Calculated properties

(001) monoclinic Ca5Pt2 surface (C2/c), thickness t = 7.5 Å | r²SCAN | surface energy 0.77 J/m²
(100) tetragonal AgZnAsO4 surface (I-4), thickness t = 12.4 Å | r²SCAN+rVV10 (remark: doubtful: it includes the strain energy of another functional's geometry) | surface energy 0.82 J/m²
La2PdGa (P4/mmm), (110) surface, 5.1 Å film | r²SCAN+SOC | surface energy 0.79 J/m²
(100) tetragonal Pd7In surface (I4/mmm), thickness t = 7.8 Å | MACE-MPA-0 (machine-learned potential) | surface energy 1.48 J/m²
Fe2Co3 (R-3m), (10-11) surface, 8.5 Å film | MACE-MPA-0 (machine-learned potential) (remark: not the ground state) | surface energy 2.40 J/m²
(001) monoclinic Ag6Al surface (C2/m), thickness t = 6.3 Å | r²SCAN+D3(BJ)-ATM | surface energy 1.32 J/m²
(100) monoclinic PdIn surface (C2/m), thickness t = 6.6 Å | HISS (remark: doubtful: it includes the strain energy of another functional's geometry) | surface energy 1.38 J/m²
(100) monoclinic In5GaSb6 surface (C2), thickness t = 6.8 Å | HISS+SOC (remark: doubtful: it includes the strain energy of another functional's geometry) | surface energy 0.53 J/m²
YSiO (R-3m), (11-20) surface, 5.6 Å film | rev-vdW-DF2 (remark: doubtful: it includes the strain energy of another functional's geometry) | surface energy 1.48 J/m²
(11-20) trigonal Ga4NP2Sb surface (P3m1), thickness t = 3.8 Å | r²SCAN | surface energy 0.21 J/m²
CoCu2Al (R3m), (11-20) surface, 7.8 Å film | HSE06 (remark: doubtful: it includes the strain energy of another functional's geometry) | surface energy 1.41 J/m²
(010) orthorhombic V5Cu surface (Cmmm), thickness t = 6.0 Å | HISS (remark: doubtful: it includes the strain energy of another functional's geometry) | surface energy 3.32 J/m²
Ti5In (P-62m), (10-10) surface, 17.5 Å film | BEEF-vdW (remark: doubtful: it includes the strain energy of another functional's geometry) | surface energy 2.15 J/m²
(010) orthorhombic Mg5Rh6Si surface (Cmmm), thickness t = 19.3 Å | r²SCAN | surface energy 1.64 J/m²
(110) tetragonal HfZr3CN3 surface (P4mm), thickness t = 9.1 Å | r²SCAN | surface energy 1.58 J/m²
(010) monoclinic In4Sn5 surface (C2/m), thickness t = 4.8 Å | HSE06 (remark: doubtful: it includes the strain energy of another functional's geometry) | surface energy 0.37 J/m²
(010) orthorhombic RbBeCl3 surface (Cmc2_1), thickness t = 20.6 Å | HSE06 | surface energy 0.10 J/m²
Li2RaSnSe4 (I-42m), (100) surface, 10.7 Å film | r²SCAN | surface energy 0.39 J/m²
(11-20) hexagonal KBaSb surface (P6_3/mmc), thickness t = 8.9 Å | PBEsol | surface energy 0.46 J/m²
(100) orthorhombic BaH2TeO2F4 surface (Pmn2_1), thickness t = 16.4 Å | PBEsol+D3(BJ) (remark: doubtful: it includes the strain energy of another functional's geometry) | surface energy 0.34 J/m²
(100) tetragonal Cs2TcBr4I2 surface (I4/mmm), thickness t = 15.5 Å | PBEsol | surface energy 0.11 J/m²
(110) tetragonal Sr4Mg5La surface (P4/mmm), thickness t = 11.5 Å | PET-MAD-S 1.6 (machine-learned potential) | surface energy 0.54 J/m²
(101) tetragonal YAg8 surface (I4/mmm), thickness t = 7.6 Å | rev-vdW-DF2 (remark: doubtful: it includes the strain energy of another functional's geometry) | surface energy 1.10 J/m²
(100) monoclinic ScCuSSe surface (C2/m), thickness t = 18.6 Å | LDA (remark: doubtful: it includes the strain energy of another functional's geometry) | surface energy 0.55 J/m²